Computed values

Crystal	Space group	Method	net magnetization [Bohr magnetons per atom]
tetragonal ScNb3C3	P42/mnm	r2SCAN meta-GGA	0.00